DFT (r2SCAN) run on As₄La₂Rh₃Ru (P-4m2) finished: CIELAB lightness L* = 74, a* coordinate in CIELAB color space = 2, CIELAB b* (+ yellow, − blue) = 6, chroma (C*_ab) = 6